r2SCAN+rVV10 gives an inhibitor layer of benzenethiol (bound by PhSH + NH2* → C6H5S* + NH3) on a-Si3N4 with 4.3 NH2/nm² and 4.3 NH/nm² (1.16 nm² cell) (remark: this method missed its lab check on layers' densities and losses; one patch of a glass that a learned potential made; the slab has a lower form; this layer may not form) a saturated surface coverage, with filling stopped when sites run out or the energy gain per further molecule is more than 0.6 eV below that of the first of 3.4 molecules per nm².